DFT results

hybrid DFT (HSE06) predicts that orthorhombic B8P6SbAs in Amm2, No. 38 (-3.6% uniaxial strain along [001]) has a computed band gap of 1.20 eV.
r2SCAN+SOC predicts that ThPb in P4/mmm has a computed band gap of 0.00 eV.
PBEsol+DMFT predicts that hexagonal Ti-Pt-Ga compound TiPtGa in P6_3/mmc, No. 194 has a computed band gap of 0.00 eV.
DFT (r2SCAN) predicts that tetragonal V-Cr-Fe-Pt compound VCrFe4Pt18 in I4/mmm, No. 139 (-2.4% biaxial strain in the (001) plane, other dimensions held) (remark: not the ground state) has a computed band gap of 0.00 eV.